Computed values

We ran HSE06@PBE on an ultrathin sheet of rhombohedral ordered InTe0.5Se0.5 in R3m (layer count 2) and found that its calculated band gap E_g is 1.3 eV. When a (100) thin film of FPSrZn (approximately 8 Å thick, with Cd on the outermost Zn sites) is calculated with HSE06@PBE, the calculated band gap E_g is 1.1 eV. We ran rSCAN on Cd2Hg2ZnS5 in Imm2 and found that its calculated band gap E_g is 0.9 eV. In the lab, bulk PdSb2 (Pa-3) shows a band gap of 0 eV (a metal, no gap). When the (111) face of pyrite-type palladium diantimonide (t_film = 3.7 Å) is calculated with DFT (PBE), the calculated band gap E_g is 0.0 eV.